K4ZnPAs in Cm / PET-OMat-S (machine-learned potential) / volume 36 A^3/atom
trigonal WSSe in P3m1, nanosheet, number of layers: 3 / PBE+D3(BJ) / cleavage energy Ecl 0.6 J/m²
Si5Ge2C in P-42m / LDA / incompressibility 108 GPa
monoclinic ZnMgO₂ in Pm, point defect N_O (site 6 of 8), with 12.5% nitrogen / PBE+D3 / net spin magnetisation per cell 1 μ_B / maximum local spin moment 0.718 μ_B
monoclinic metallic silver (Ag) in C2/m, (100) surface plane, 5.9 Å thick film / SCC-DFTB (tight binding) / DOS near EF (about ±0.2 eV) 0.363 states/eV per atom
Cs2SiF6 in Fm-3m, neutral Cs vacancy, 36-atom cell / r2SCAN+rVV10 / net spin magnetisation per cell 1 μ_B / maximum local spin moment 0.046 μ_B
orthorhombic B₅N₂P₃ (010) surface in Imm2, 7.4 Å thick film / PBE / average distance from each atom to its closest neighbor 1.692 Å / slab thickness d between the centres of the outermost atoms 6.254 Å / minimum interatomic distance 1.516 Å
orthorhombic titanium monosilicide (TiSi) in Cmmm, (010) surface plane, 12.3 Å thick film / WC (remark: doubtful: it includes the strain energy of another functional's geometry) / surface formation energy 1.4 J/m²
tetragonal InSc₂YN₄ in I4̄m2 / HSEsol / theoretical E_gap 1.7 eV
Fe3Ni2 in Immm / PBEsol / enthalpy of formation 0.0 eV atom⁻¹
monoclinic SnZrS₄ in P2/m / PBE+D3(BJ) / enthalpy of formation -1.1 eV atom⁻¹
orthorhombic Mo₂CrB₁₂ in Immm / PBEsol / mean Mo–neighbor distance (12 nearest neighbors) 2.254 Å
hexagonal Ga₂Y in P6/mmm, neutral point defect Va_Ga, simulation box of 24 atoms / PBEsol / mean outward NN displacement Δr around the defect -0.254 Å / largest displacement of a host atom 0.254 Å
rhombohedral GaIn₃O₆ in R3, point defect Zn_In (site 3 of 3), substitution level 1/12 / PBEsol / net spin magnetisation per cell 0.999 μ_B / maximum local spin moment 0.099 μ_B
monoclinic AlGa₂As₃ (010) surface in Cm, 12.1 Å thick film / PBEsol / surface formation energy 0.8 J/m²
tetragonal germanium(IV) oxide, neutral point defect Va_Ge, in the oxygen-rich limit, using a cell of 24 atoms / PBEsol (remark: doubtful) / formation energy 6.5 eV